Computed values

According to r2SCAN, the complex formed by Hf-site Si and the O self-interstitial in o-hafnium oxide (Pca21) (charge +1, C1 symmetry, atom: the defect's O, with 1 O, 1 Si and 1 Hf as neighbours) has an on-site force constant along the stiffest axis (all other atoms fixed) of 39.7 eV/Å², an intermediate principal value of the onsite force-constant tensor Φ_ii (all other atoms clamped) of 12.7 eV/Å² and an on-site force constant along the softest direction (all other atoms fixed) of 6.32 eV/Å².

At the r2SCAN level, the complex formed by Si-site Ti and a N interstitial in 4H-silicon carbide (4H polytype, charge 0, Cs symmetry, atom: the defect's N, with 1 C, 1 Si and 1 Ti as neighbours) shows an on-site force constant along the stiffest axis (all other atoms fixed) of 67.4 eV/Å², an intermediate principal value of the onsite force-constant tensor Φ_ii (all other atoms clamped) of 22.1 eV/Å² and an on-site force constant along the softest direction (all other atoms fixed) of 5.94 eV/Å².

According to r2SCAN, the complex formed by As at a substitutional site and the C self-interstitial in cubic diamond (carbon) (charge +2, C1 but nearly Cs symmetry, atom: the defect's C, with 3 C as neighbours) has an on-site force constant along the stiffest axis (all other atoms fixed) of 92.4 eV/Å², an intermediate principal value of the onsite force-constant tensor Φ_ii (all other atoms clamped) of 70.6 eV/Å² and an on-site force constant along the softest direction (all other atoms fixed) of 24.4 eV/Å².

At the r2SCAN level, S on Si's site next to Se on Si's site in diamond cubic Si (Fd-3m) (charge +1, C3v symmetry, atom: the defect's S, with 3 Si as neighbours) shows an on-site force constant along the stiffest axis (all other atoms fixed) of 9.73 eV/Å², an intermediate principal value of the onsite force-constant tensor Φ_ii (all other atoms clamped) of 9.67 eV/Å² and an on-site force constant along the softest direction (all other atoms fixed) of 4.09 eV/Å².

At the r2SCAN level, the complex formed by In-site Mo and O-site N in bixbyite indium oxide (Ia-3) (charge +1, C1 symmetry, atom: the defect's N, with 1 Mo, 3 In and 2 O as neighbours) shows an on-site force constant along the stiffest axis (all other atoms fixed) of 33.7 eV/Å², an intermediate principal value of the onsite force-constant tensor Φ_ii (all other atoms clamped) of 7.84 eV/Å² and an on-site force constant along the softest direction (all other atoms fixed) of 6.42 eV/Å².

According to r2SCAN, the complex formed by O-site C and Al-site Ga in corundum (alumina) (charge +3, C1 symmetry, atom: the defect's C, with 2 O, 1 Ga and 2 Al as neighbours) has an on-site force constant along the stiffest axis (all other atoms fixed) of 35.8 eV/Å², an intermediate principal value of the onsite force-constant tensor Φ_ii (all other atoms clamped) of 26.7 eV/Å² and an on-site force constant along the softest direction (all other atoms fixed) of 14.9 eV/Å².

According to r2SCAN, the complex formed by In-site Si and a P vacancy defect in zinc-blende indium phosphide (charge 0, Cs symmetry, atom: the defect's Si, with 3 P as neighbours) has an on-site force constant along the stiffest axis (all other atoms fixed) of 7.89 eV/Å², an intermediate principal value of the onsite force-constant tensor Φ_ii (all other atoms clamped) of 7.51 eV/Å² and an on-site force constant along the softest direction (all other atoms fixed) of 6.44 eV/Å².

According to r2SCAN, the complex formed by Al-site Mg and Al-site Si in wurtzite aluminum nitride (charge 0, C1 symmetry, atom: the defect's Si, with 4 N as neighbours) has an on-site force constant along the stiffest axis (all other atoms fixed) of 35.6 eV/Å², an intermediate principal value of the onsite force-constant tensor Φ_ii (all other atoms clamped) of 30.2 eV/Å² and an on-site force constant along the softest direction (all other atoms fixed) of 28.7 eV/Å².

At the r2SCAN level, the complex formed by Sc-site Al and Sc-site Zr in cubic scandium oxide (Ia-3) (charge -1, C1 symmetry, atom: the defect's Al, with 6 O as neighbours) shows an on-site force constant along the stiffest axis (all other atoms fixed) of 19.1 eV/Å², an intermediate principal value of the onsite force-constant tensor Φ_ii (all other atoms clamped) of 13.4 eV/Å² and an on-site force constant along the softest direction (all other atoms fixed) of 10.8 eV/Å².

At the r2SCAN level, the complex formed by Zn-site Al and Zn-site Cu in wurtzite zinc oxide (charge +1, Cs symmetry, atom: the defect's Al, with 4 O as neighbours) shows an on-site force constant along the stiffest axis (all other atoms fixed) of 25.7 eV/Å², an intermediate principal value of the onsite force-constant tensor Φ_ii (all other atoms clamped) of 24.8 eV/Å² and an on-site force constant along the softest direction (all other atoms fixed) of 24.5 eV/Å².

At the r2SCAN level, the complex formed by Hf-site La and a Si-on-Hf antisite in hafnon (hafnium silicate) (charge -2, C1 symmetry, atom: the defect's Si, with 3 O as neighbours) shows an on-site force constant along the stiffest axis (all other atoms fixed) of 25.4 eV/Å², an intermediate principal value of the onsite force-constant tensor Φ_ii (all other atoms clamped) of 16.8 eV/Å² and an on-site force constant along the softest direction (all other atoms fixed) of 14.6 eV/Å².

According to r2SCAN, Al on Zr's site in HfZrO4 (Pc) (polar orthorhombic phase, Hf and Zr in alternate (001) planes, charge -1, C1 symmetry, atom: the defect's Al, with 6 O as neighbours) has an on-site force constant along the stiffest axis (all other atoms fixed) of 13.7 eV/Å², an intermediate principal value of the onsite force-constant tensor Φ_ii (all other atoms clamped) of 11.4 eV/Å² and an on-site force constant along the softest direction (all other atoms fixed) of 10.7 eV/Å².